Calculated properties

Calculations on the ordered Hg0.5Cd0.5S (10-10) surface (P63mc) (film thickness 10.8 Å) with HSE06@PBE yield a conduction band minimum below the vacuum level of 4.7 eV.